rhombohedral Pb2SSe (R-3m), neutral sulfur-on-selenium antisite, periodic cell with 28 atoms by PBE => avg. 1NN radial relaxation around the defect (+ outward, − inward) -0.056 angstrom, maximum host-atom displacement 0.056 angstrom
tetragonal GaInN2 (I-42d), cadmium-for-gallium substitution, on 1 of 8 sublattice sites by r²SCAN => substitutional energy 3.7 eV
VPd3Ni2Si2Ge (Pm) by PBE (remark: doubtful: it includes the strain energy of another functional's geometry) => formation energy per atom -0.4 eV/atom
tetragonal AlTiY2N4 (P-42m) by PET-MAD-S 1.6 (machine-learned potential) => formation energy per atom -1.6 eV/atom
Bi2Sb2Se3Te3, neutral tellurium-on-selenium antisite (next to 1 Bi and 2 Sb) in a sheet, periodic cell with 20 atoms by revTPSS => calculated largest Eg near the Fermi energy 0.784 eV, calculated energy of the lowest unoccupied state relative to the highest occupied state 0.784 eV
hexagonal GaBS2 (P-6m2), neutral boron vacancy, periodic cell with 32 atoms by rev-vdW-DF2 => cell spin magnetic moment 1.001 Bohr magnetons, maximum local spin moment 0.217 Bohr magnetons
polar orthorhombic ZrO2(100) surface, slab thickness = 5.3 Å by r²SCAN => VBM depth below vacuum 7.6 eV
GaSe, sheet by PBE => EA 3.3 eV
tetragonal CuCa2O2Cl2(100) surface (I4/mmm), slab thickness = 9.5 Å by LDA => density of states within about 0.2 eV of the Fermi energy 0.217 states/eV per atom
HfZr3N4 (C2/m) by PBEsol => a 14.01 angstrom, b-axis lattice constant 3.204 angstrom, c-axis length 10.66 angstrom
BN, freestanding sheet by RPBE => VBM depth below vacuum 5.6 eV
InGaAl2Sb2As2 (Pm) by r²SCAN => electron effective mass m* 0.08 m_e
monoclinic SnSi4Ge5 (Cm), boron-for-silicon substitution (site 3 of 4), on 1 of 12 sublattice sites by revPBE+D3(BJ) (remark: doubtful: it includes the strain energy of another functional's geometry) => substitutional energy 0.7 eV
cubic PbZr3Ba4O12 (Im-3m) by LDA (remark: doubtful) => hole effective mass (harmonic mean over directions) 1.157 m_e
orthorhombic Nb2CN (Imma) by r²SCAN => density of states within about 0.4 eV of the Fermi energy 0.347 states/eV per atom
monoclinic MoW2GeSi5 (Cm), neutral silicon vacancy (next to 3 Ge, 1 Mo, 2 Si and 4 W), periodic cell with 27 atoms by r²SCAN => avg. 1NN radial relaxation around the defect (+ outward, − inward) -0.012 angstrom, maximum host-atom displacement 0.184 angstrom